tetragonal ordered BaZr0.5Ti0.5O3 (P4/mmm), pressure: 8 GPa; PBE; volume: 13.4 A^3/atom
orthorhombic Hf2LaNaO6 (Amm2), relaxed from orthorhombic Amm2; PBE; volume: 13.9 A^3/atom